First-principles data

- amorphous SiO2 with 4.1 OH per nm², band of the Hf-O stretch of OH bonded to Hf (mixed with the motion of the slab's own bonds; the lower in wavenumber of 2 such; one mode per cell) at the reacting site after the step O-H* + O-Hf(OH)3* → (O)2Hf(OH)2* + H2O (earlier: HfCl4 binds at O-H and loses Cl as HCl, then H2O replaces the grafted group's Cl with OH, releasing HCl (three times)), 1.5 nm² cell: rev-vdW-DF2 (remark: one small patch, and a learned potential made the glass; the product may have lower forms) mean length of the stretching bonds 1.989 Å
- clean (0001) surface of ruthenium, band of the symmetric Ta-Cl stretch of Cl bonded to Ru and Ta (mixed with the Ru-Cl stretch of Cl bonded to Ru and Ta; one mode per cell) at the reacting site after the step TaCl5 → TaCl4* + Cl*, computational cell 1.0 nm² in area: PBEsol (remark: the product may have lower forms) mean length of the stretching bonds 2.425 Å